DFT results

PET-OMat-S (machine-learned potential) run on Y4ZnSi3 (P4/mmm) (remark: without LO-TO splitting) finished: highest zone-center phonon = 279 cm-1
DFT (PBEsol) run on cubic Na3PTe4 (I-43m) finished: lowest optical phonon at the zone centre (negative if imaginary) = 19.67 cm⁻¹
BEEF-vdW run on cubic Co3TiB (Pm-3m) finished: formation energy = -0.3 eV/atom
HSE12s run on NiAs-type aluminum phosphide, external pressure of 2 GPa finished: lowest optical phonon at the zone centre (negative if imaginary) = 193.6 cm⁻¹
HSE06 hybrid DFT run on Zr2MgIn (I4/mmm) finished: volume = 22 Å³/atom
SevenNet-0 (machine-learned potential) run on orthorhombic BiGa2SbO8 (Cmmm) finished: lowest optical phonon at the zone centre (negative if imaginary) = 90.81 cm⁻¹
r2SCAN meta-GGA run on MgZnO2 (R-3m), +3.6% shear strain between [0001] and [11-20] finished: mean distance to the nearest neighbour = 2.084 Å, shortest distance from Zn to its first shell of neighbours = 2.096 Å, longest distance from Zn to its first shell of neighbours = 2.187 Å
DFT (PBEsol) run on trigonal GaIn2Sc3N6 (P3m1) (remark: without LO-TO splitting) finished: highest zone-center phonon = 663 cm-1
GAM run on rhombohedral Ga5AlN6 (R3) finished: electron effective mass = 0.19 m_e
DFT-LDA run on tetragonal AgCsH2I4 (I422) finished: volume = 30 Å³/atom
DFT-LDA run on monoclinic HgTeSeS (C2/m) finished: electron effective mass = 0.25 m_e
DFT (PBEsol) run on GaAl3N4 (R-3m) finished: formation energy = -1.1 eV/atom
r2SCAN meta-GGA run on AlNbO4 (Cmmm) finished: formation energy = -3.0 eV/atom
r2SCAN meta-GGA run on orthorhombic Sn3InAg2 (Fmm2) finished: density of states within about 0.4 eV of the Fermi level = 0.385 states/eV per atom
r2SCAN meta-GGA run on tetragonal Sr3CaS4 (P4/mmm) (remark: without LO-TO splitting) finished: highest zone-center phonon = 283 cm-1
LC-ωPBE run on monoclinic Be4Li2NaKP4 (C2/m) finished: bulk modulus = 59 GPa
r2SCAN meta-GGA run on rhombohedral Al5Zn3 (R-3m) (remark: doubtful) finished: density of states within about 0.2 eV of the Fermi level = 0.378 states/eV per atom
HSE06 hybrid DFT run on orthorhombic GaSc3N4 (Pmmm) finished: calculated smallest direct gap = 1.576 eV
MS1 run on Ca3SnF2 (Cmcm) finished: volume = 24 Å³/atom
TM run on ZrPt2 (Immm) finished: formation energy = -0.9 eV/atom
r2SCAN meta-GGA run on tetragonal Sn2CdBeSb4 (I-4) (remark: without LO-TO splitting) finished: highest zone-center phonon = 445 cm-1
DFT (PBEsol) run on 2H-SiC (P63mc), +4.5% shear strain between [1-100] and [0001] finished: lowest optical phonon at the zone centre (negative if imaginary) = 252.8 cm⁻¹, mean lattice thermal conductivity at 300 K = 470.9 W/(m K), lattice thermal conductivity across the c axis at 300 K = 495.4 W/(m K), lattice thermal conductivity along the c axis at 300 K = 422.0 W/(m K), mean lattice thermal conductivity at 300 K with a single isotope of each element = 531.9 W/(m K) [experimental value: unstrained SiC (6H, P63mc): thermal conductivity 4.9 W/(cm K) (300 K), thermal conductivity 273 W/(m K) (single crystal, along c, 300 K, semi-insulating); unstrained SiC (hexagonal α, P63mc): thermal conductivity 490 W/(m K) (single crystal, in the basal plane, 298 K)]
r2SCAN meta-GGA run on trigonal Zn5Cd2MgSe8 (P3m1) finished: lattice constant a = 4.098 Å, lattice constant c = 27.11 Å, density = 5.087 g/cm³, mean distance to the nearest neighbour = 2.489 Å
HSE06 hybrid DFT run on cubic W2TaTi (F-43m) finished: calculated band gap = 0.0 eV
HSE06 hybrid DFT run on full-Heusler AlFeCo2, under biaxial strain of -2% in the (001) plane finished: magnetic moment = 1.3 μB/atom [experimental value: unstrained AlFeCo2 (Fm-3m): saturation moment per atom 1.38 μB (at 4.2 or 5 K)]
PET-MAD-S 1.6 (machine-learned potential) run on orthorhombic GaY (Cmcm) finished: lowest optical phonon at the zone centre (negative if imaginary) = 94.99 cm⁻¹
DFT (PBEsol) run on Ge2Sn2TeSSe2 (Cm) finished: shear modulus (Hill average) = 14.47 GPa, Young's modulus (Hill average) = 37.11 GPa, highest zone-centre vibration of the computed cell = 215.4 cm⁻¹, energy of mixing from GeSnSSe and GeSnTeSe in the Cm structure = 11.89 meV/atom, Poisson's ratio (Hill average) = 0.283, longitudinal speed of sound in a polycrystal = 2.841 km/s
r2SCAN meta-GGA run on tetragonal Al2ZnW (I-4m2), external pressure of 5 GPa finished: density of states within about 0.2 eV of the Fermi level = 0.119 states/eV per atom
rVV10 run on NbWS2Te2 (P3m1) finished: formation energy = -0.5 eV/atom
vdW-DF3-opt1 run on Cs2CaCd2S4 (C2/m) finished: calculated smallest direct gap = 1.830 eV
DFT (PBEsol) run on KNa2As (Fm-3m) finished: calculated smallest direct gap = 0.530 eV
PET-OMat-S (machine-learned potential) run on cubic AlNiMoTi (F-43m) finished: volume = 14 Å³/atom